When a single Cu adatom on Al(111) with both in-plane lattice constants reduced by 3% is calculated with PBEsol (remark: not checked against measurements), the lowest hopping diffusion barrier is 0.024 eV and the activation energy for adatom exchange with a surface atom is 0.512 eV.
When an O atom (bonded to 3 In; to 4 In without the defect; 3.20 Å from the defect) at an O vacancy with one H 2.3 Å away (charge -1; as H on metal; the missing O was bonded to 1 In and 2 Zn; the metals nearest to the vacant site are Zn at 1.5 Å, Zn at 1.6 Å, In at 1.8 Å, In at 3.0 Å and In at 3.7 Å) in amorphous In-Zn mixed oxide with a molar In-to-Zn ratio of 5:1 is calculated with r2SCAN (remark: such values missed their lab check; a learned potential made the glass; it may ionize in a larger cell; metals trap two of the electrons, and in HSE06 such forms are almost never as stable as charge +1), the ¹⁷O quadrupolar coupling constant C_Q is 4.49 MHz and the asymmetry parameter of the nuclear quadrupole interaction is 0.46.
We ran DD-r2SCAN on the Ag–In complex (Ag_{Zn}–In_{Zn}) in wurtzite ZnO (ground-state configuration in each charge state) (remark: not checked against measurements) and found that its relaxation volume of the defect with charge +1, electron chemical potential at the VBM is 14.3 Å3, its relaxation volume in charge state +1 with the Fermi level at the conduction band minimum is 16.8 Å3, its strain derivative of the defect formation energy, dE_f/dε, for biaxial tension in the (001) plane, q = +1, EF at the VBM is -215 meV/%, its strain derivative of the defect formation energy for uniaxial stress along [100] (tensile strain positive), charge state +1, EF at the VBM, minimum over defect orientations is -94 meV/% and its formation energy change per unit tensile strain under [100] uniaxial stress, highest value over orientations, q = +1, EF at the valence band maximum is -37 meV/%.
We ran HSE06 on the La–La complex (La_{Zr}–La_{Zr}) in ordered Hf0.5Zr0.5O2 [Pc] (polar orthorhombic phase, Hf and Zr in alternate (001) planes, charge -1, spin 1/2, about C1 symmetry, nucleus: O with 2 Hf at 2.08 to 2.13 Å and 2 La at 2.30 to 2.39 Å, 4.59 Å from the atom with the most spin) (remark: this charge is never the stable one) and found that its smallest-magnitude principal value of the ¹⁷O hyperfine tensor is -1.53 MHz, its oxygen-17 hyperfine interaction tensor eigenvalue with the middle absolute value is -1.56 MHz, its ¹⁷O A-tensor eigenvalue of largest magnitude is -11.0 MHz and its core-polarization contribution to the ¹⁷O isotropic hyperfine coupling constant is 2.60 MHz.
When interstitial H (charge +1; 0.1 Å into the amorphous Al2O3 from the interface; nearest its centre are H at 0.0 Å, O at 1.0 Å and O at 2.1 Å) in a stack of amorphous-Al2O3/β-Ga2O3(-201) stack is calculated with PBEsol on HSE06 geometries (remark: atoms' shifts narrowly missed their lab check; one small model of the interface; the glass has partly ordered), the defect-induced O 1s core-level binding energy shift (initial-state approximation, single atom at 3.5 Å from the defect centre, lower-valued of 2 groups there) is 0.33 eV, the defect-induced initial-state O 1s binding-energy shift for one atom 3.5 Å from the defect center (higher-valued of 2 site types at that distance) is 0.43 eV, the defect-induced Al 2p BE shift in the initial-state approximation (one atom, 3.5 Å from the defect center) is 0.46 eV and the defect-induced O 1s BE shift in the initial-state approximation (one atom, 3.6 Å from the defect center) is 0.43 eV.
When the Ti–Y complex (Ti_{Hf}–Y_{Hf}) in HfSiO4 [I41/amd] (q = -1) is calculated with r2SCAN, the ⟨q_Bader⟩ over 4 O atoms at 3.4 Å from the defect centre is -1.48 e, the Bader charge on a single O atom at 3.8 Å from the defect centre is -1.45 e and the Bader charge on a single O atom at 4.0 Å from the defect centre is -1.50 e.
When C on Si's site next to Ti on Si's site in β-Si3N4 [P63/m] (in its lowest form at each charge) is calculated with DD-r2SCAN (remark: not checked against measurements), the V_rel (q = 0) is -4.4 Å3, the biaxial strain coefficient of the formation energy, (001) plane, tensile strain positive, charge state q = 0 is 145 meV/%, the strain sensitivity of the defect formation energy under [100] uniaxial tensile stress, signed minimum over orientations (q = 0) is -41 meV/% and the rate of change of the formation energy with uniaxial-stress tensile strain along [100], q = 0, highest value over orientations is 87 meV/%.
We ran r2SCAN+rVV10 on the reaction Al* + 3 F* + 3 C2H6(g) → Al vacancy + Al(C2H5)3(g) + 3 HF(g) at a top Al atom (originally bonded to 6 F) on 6-fold site of α-AlF3(01-12) (in-plane supercell area: 1.92 nm2) (remark: this method missed its lab check on which materials etch) and found that its overall reaction energy, normalized per atom removed is 12.03 eV.
When the band of the C-H stretch of CH bonded to two C and two Mo (the lower in wavenumber of 2 such; one mode per cell) at the reacting site after the step C5H5* → C5H4* + H* (earlier: Cp is adsorbed alone) on adsorbate-free Mo(110) (slab model with a cell area of 1.1 nm²) is calculated with rev-vdW-DF2 (remark: not checked against measurements; the product may have lower forms), the integrated IR absorption intensity per cell, polarised along the surface normal is 0.1 km/mol.
We ran r2SCAN+rVV10 on N-adsorbed Si(100) (θ = 1.7 N/nm², clean starting surface: p(2×2), buckled dimers) (in-plane supercell area: 1.18 nm2) (remark: a rebuilt layer, which a real surface needn't reach; from a provisional projection) and found that its average per-bond N–Si ICOHP of introduced nitrogen (coordinated by 3 Si, at least one exceeding its height by more than 0.6 Å) is -7.32 eV and its mean ICOBI bond order of N–Si bonds for an added N atom bound to 3 Si with at least one of them over 0.6 Å higher than itself is 0.85.
When the F–vacancy complex (F_{N}–V_{Ga}) in alpha-GaN (ground-state configuration in each charge state) is calculated with HSE06 (remark: not checked against measurements), the CTL (0/-1) referenced to the valence band edge, cell volume changed hydrostatically by -1.5% is 1.560 eV, the CTL (0/-1) referenced to the valence band edge, cell volume changed hydrostatically by +1.5% is 1.562 eV, the thermodynamic transition level ε(0/-1) relative to the valence band maximum under -2% biaxial strain in the (001) plane is 1.523 eV, the thermodynamic transition level ε(0/-1) relative to the valence band maximum under +2% biaxial strain in the (001) plane is 1.454 eV, the (0/-1) charge transition level above the VBM at -1% strain under uniaxial stress along [100], most favorable defect orientation is 1.537 eV and the (0/-1) charge transition level above the VBM at +1% strain under uniaxial stress along [100], most favorable defect orientation is 1.539 eV.
When a Zn atom (bonded to 4 O; 2.57 Å from the defect) at interstitial H (charge -1; as a hydroxyl; nearest metals Zn at 2.3 Å, Zn at 2.4 Å, Zn at 2.6 Å, Zn at 2.7 Å and Ga at 3.0 Å) in amorphous Ga-Zn oxide (Ga:Zn = 1:2) is calculated with r2SCAN (remark: such values missed their lab check; a learned potential made the glass; metals trap two of the electrons, and in HSE06 such forms are almost never as stable as charge +1; includes a lasting rearrangement of the glass; the sign means little, as η is near 1), the electric quadrupole interaction constant C_Q(⁶⁷Zn) is -30.1 MHz and the asymmetry parameter of the nuclear quadrupole interaction is 0.99.
We ran r2SCAN ΔSCF on r2SCAN+rVV10 geometries on a surface O atom (bonded to 5 La; 3.3 Å below the adsorbate-free surface's top heavy atom) beside reacted F2 (split into 2 × F (on La)) on hydroxyl-terminated hexagonal La2O3(0001) with a surface OH density of 10.0 nm⁻² (at a coverage of 0.83/nm²) (remark: its lab check passed, but had no case like this; one of several forms of this termination; the surface is metastable, as it has a lower form; the substrate's O line converged slowly; other products may be lower; a little less sure, as it converged slowly) and found that its O 1s core-level shift with respect to the substrate line is -0.22 eV and its final-state component of the O 1s CLS (referenced to the substrate line) is -0.15 eV.
When Ir diffusion in bulk Rh is calculated with RPBE (remark: the same calculation in r2SCAN missed its lab check), the activation energy for diffusion (including any defect formation energy) is 3.79 eV.
When Ta diffusion by exchange with a vacancy in TiB2 [P6/mmm] (substitutional on the Ti site, paired with V_Ti) is calculated with r2SCAN, the Bader charge on Ta in the most stable configuration is 1.58 e, the m_Ta, lowest-energy state is 0 μB, the relaxation volume in the lowest-energy state is -0.2 Å3, the shortest Ta-B distance in the lowest-energy state is 2.37 angstrom and the shortest Ta-Ti distance in the lowest-energy state is 3.01 angstrom.
When wurtzite Al0.67Sc0.33N co-doped with Ca (8.33% of cation sites) and Ti (8.33% of cation sites) (zero stress, single Al24Sc16Ti4Ca4N48 SQS, monodomain state) is calculated with LDA (remark: not checked against measurements), the stiffness matrix element C11 is 273 GPa, the stiffness matrix element C12 is 167 GPa, the stiffness matrix element C13 is 141 GPa, the stiffness matrix element C33 is 107 GPa and the stiffness matrix element C44 is 105 GPa.
When a Ga atom (with a share of the trapped electrons; neighbours O at 1.84, 1.89 and 1.91 Å; nearest metal In at 2.85 Å; 1.7 Å from the defect) at an O vacancy (charge 0; the missing O was bonded to 1 In, 1 Ga and 1 Zn; nearest metals Ga at 1.7 Å, In at 1.8 Å, Zn at 1.9 Å, Ga at 3.7 Å and In at 4.0 Å) in amorphous indium gallium zinc oxide with an atomic ratio of In:Ga:Zn = 1:2:1 is calculated with HSE06 on r2SCAN geometries (remark: such values missed their lab check; a learned potential made the glass), the ⁷¹Ga quadrupole coupling C_Q (eQV_zz/h) is -16.2 MHz and the asymmetry parameter of the nuclear quadrupole interaction is 0.27.
When the recoil ejection of MgF4 from the surface of clean MgO(100) after replacing O with 2 F at 8.5 nm⁻² (kick along the outward normal to the group MgF4 as a whole with ligands that it shared with its neighbours, which has 1 Mg-O and 6 F-Mg bonds to the surface and whose Mg is outermost, 1.41 nm² cell at 0 K) is calculated with r2SCAN (remark: not checked against measurements), the energy to remove a neutral MgF4 fragment to infinity without any relaxation is 18.42 eV.
When interstitial H in non-crystalline In-W oxide of metal ratio In:W = 14:1 (156-atom cell, configuration 6) is calculated with HISS (remark: a learned potential made the glass; the activation energy is too high, to judge by measurements on In-Ga-Zn oxides), the minimax barrier for long-range diffusion starting at the lowest-energy site, charge state +1 is 1.58 eV.
We ran binary-encounter-Bethe (BEB) theory on G0W0 levels//ωB97X-D3(BJ) on gaseous Ru(NH2)(hfac)(CO)2 (name: amidodicarbonyl(hexafluoroacetylacetonato)ruthenium) (remark: not checked against measurements) and found that its total electron-impact ionization cross section at 70 eV is 31.0 Å², its total electron-impact ionization cross section at 100 eV is 32.1 Å², its total electron-impact ionization cross section at 200 eV is 28.1 Å², its total electron-impact ionization cross section at 500 eV is 17.9 Å² and its total electron-impact ionization cross section at 1000 eV is 11.2 Å².
When antipolar orthorhombic (Pbca) HfO2 with Gd on 12.5% of the cation sites and F on 6.25% of the anion sites (stress-free, one quasi-random Hf28Gd4O60F4 cell) is calculated with HSE06 on r2SCAN+rVV10 geometries (remark: not checked against measurements; 4f levels left out), the calculated band gap Eg (counting any defect levels) is 6.00 eV.
We ran HSE06 on N on O's site next to Zr on Sc's site in cubic Sc2O3 [Ia-3] (in its lowest form at each charge) (remark: the supercell may bias an open shell's anisotropy; not checked against measurements) and found that its CTL (+1/0) referenced to the valence band edge, cell volume changed hydrostatically by -1.5% is 1.636 eV, its CTL (+1/0) referenced to the valence band edge, cell volume changed hydrostatically by +1.5% is 1.658 eV, its Ev-referenced +1/0 charge-state transition energy at -2% biaxial strain in the (001) plane, most favourable orientation is 1.619 eV, its Ev-referenced +1/0 charge-state transition energy at +2% biaxial strain in the (001) plane, most favourable orientation is 1.607 eV, its (+1/0) charge transition level above the VBM at -1% strain under uniaxial stress along [110], most favorable defect orientation is 1.630 eV and its (+1/0) charge transition level above the VBM at +1% strain under uniaxial stress along [110], most favorable defect orientation is 1.635 eV.
We ran PBEsol on HSE06 geometries on the Cl–Y complex (Cl_{O}–Y_{Al}) in α-Al2O3 [R-3c] (charge 0, spin 1/2, about C1 symmetry, nucleus: Y with 8 O at 2.09 to 3.07 Å and 1 Cl at 2.44 Å, part of the defect and with the most spin) (remark: hardly checked against measurements for such a metal; this charge is never the stable one; the orbital term is left out, and may be large; the isotropic part lacks core polarization) and found that its isotropic part of the ⁸⁹Y hyperfine tensor is -32.4 MHz and its ⁸⁹Y uniaxial hyperfine constant (A∥ − a_iso)/2 is 3.32 MHz.
We ran r2SCAN on an O atom (bonded to 2 In and 2 Zn; to 2 In and 1 Zn without the defect; 2.82 Å from the defect) at interstitial H (charge -1; as a hydroxyl; nearest metals Zn at 2.4 Å, Ga at 2.5 Å, Zn at 2.6 Å, Ga at 2.6 Å and In at 3.1 Å) in amorphous indium gallium zinc oxide with an atomic ratio of In:Ga:Zn = 1:4:1 (remark: not checked against measurements; a learned potential made the glass; metals trap two of the electrons, and in HSE06 such forms are almost never as stable as charge +1; includes a lasting rearrangement of the glass; without the cell's charged background, about 0.2 eV higher per unit of positive charge; with the core hole its sign may differ) and found that its initial-state ΔBE(O 1s) vs. the O mean in the defect-free film is 0.06 eV and its initial-state O 1s core-level binding energy shift relative to the same atom in the defect-free structure is 0.42 eV.
When the gas-phase ion-pair formation e⁻ + In(NH2)(NHtBu)2 → In(NHtBu)2⁺ + NH2⁻ + e⁻ is calculated with ωB97M-V//ωB97X-D3(BJ) (remark: not checked against measurements), the thermodynamic threshold energy at 0 K is 8.35 eV.
When gaseous CoCp(NCMe) (name: (acetonitrile)(cyclopentadienyl)cobalt) is calculated with binary-encounter-Bethe (BEB) theory on Hartree-Fock orbitals with an ωB97M-V threshold (remark: not checked against measurements; a ground state's spin is unsure), the total electron-impact ionization cross section at 8 eV is 0.0749 Å², the total electron-impact ionization cross section at 10 eV is 0.787 Å², the total electron-impact ionization cross section at 12 eV is 1.70 Å², the total electron-impact ionization cross section at 15 eV is 3.17 Å², the total electron-impact ionization cross section at 20 eV is 6.59 Å² and the total electron-impact ionization cross section at 30 eV is 12.2 Å².
When the gas-phase ion-pair formation e⁻ + AlMe(NMe2)2 → AlMe(NMe2)⁻ + NMe2⁺ (rearranged) + e⁻ is calculated with PBE0-D3(BJ)//ωB97X-D3(BJ) (remark: not checked against measurements), the thermodynamic threshold energy at 0 K is 8.67 eV.
When the reaction Pt(CH3)3(Cp)* → Pt(cyclo[CCHCHCHCH])(CH3)3* + H* on Si-terminated PtSi(011) (axes b < a < c) precovered with 5.7 Cl per nm² (periodic surface cell of 1.58 square nanometres) is calculated with rev-vdW-DF2 (remark: the surface itself rearranges; the layer rearranges into a higher form than its reference, and a lower one may exist), the r(C···H) of the scissile bond in the transition structure is 1.44 angstrom, the magnitude of the imaginary vibrational wavenumber at the saddle point, slab kept rigid is 628 cm-1, the net adsorbate charge at the transition state from Bader analysis is -0.23 e and the zero-point energy contribution to the forward activation barrier is -0.15 eV.
When the P–P complex (P_{Si}–P_{Si}) in zircon (ZrSiO4) (charge +1, spin 1/2, about Cs symmetry, nucleus: Zr with 8 O at 2.18 to 2.37 Å, with the most spin) is calculated with HSE06 (remark: hardly checked against measurements for such a metal; this charge is never the stable one; the orbital term is left out, and may be large; the isotropic part lacks core polarization), the b(⁹¹Zr) (axial hf coupling, A∥ = a + 2b) is 27.8 MHz.
We ran HSE06 on Ge on Zr's site next to N on O's site in monoclinic ZrO2 [P21/c] (in its lowest form at each charge) (remark: its two charges lie on unlike sites or axes; a charge isn't stable at this strain; not checked against measurements) and found that its thermodynamic transition level ε(+3/+1) relative to the valence band maximum under +2% biaxial strain in the (001) plane is 2.291 eV.
When a surface O atom (bonded to Si, and to Al of the adsorbate; accepting an H bond from O; 0.2 Å below the adsorbate-free surface's top heavy atom) beside the adsorbed product of the step O-H* + AlMe3 → O-AlMe2* + CH4 on α-SiO2(0001) (quartz) with 9.7 geminal Si–OH groups per nm² (at a coverage of 0.70/nm²) is calculated with PBEsol ΔSCF on r2SCAN+rVV10 geometries (remark: its lab check passed, but had no case like this; the product may have lower forms), the BE(O 1s) relative to E_vac of the surface prior to adsorption (single-line experimental calibration) is 536.78 eV and the O 1s core-level shift with respect to the substrate line is -1.20 eV.
When the decomposition of TaF5* to TaF4* + F* over aluminum-terminated Al3Ta(110) with preadsorbed hydrogen (17.2 atoms/nm²) (periodic surface cell of 1.4 square nanometres) is calculated with harmonic transition-state theory on rev-vdW-DF2 (remark: this method missed its lab check on clean surfaces' barriers; the surface itself rearranges; the search may have missed a lower arrangement of the layer; may include a further rebuilding of the surface; any barrier to entering the layer is left out; may be too fast, as any rise to the separated fragments isn't counted), the base-10 logarithm of the reaction probability per incident gas molecule at 300 °C, if not blocked by the layer is 0.0.